Computed values

perovskite modification of BaZrO₃, (001) film, -2% epitaxial strain, I4/mcm structure; r²SCAN+rVV10 (remark: not checked against measurements); oxygen character of the valence-band-edge states: 0.97; fractional contribution of zirconium to the conduction band edge: 0.88; fractional contribution of barium to the conduction band edge: 0.07; fractional contribution of oxygen to the conduction band edge: 0.05